DFT results

- GeLi₂S₄Sn in #40: r2SCAN+rVV10 change of the mean refractive index with pressure 62.25 10⁻³ per GPa, largest stress-optic coefficient 65.4 per TPa, largest acousto-optic figure of merit for longitudinal sound 277.1 10⁻¹⁵ s³/kg, largest Brillouin figure n⁷p²/ρv 5331.1 10⁻⁹ m² s/kg
- TcP in P-6m2: PBEsol energy of formation -0.57 eV/atom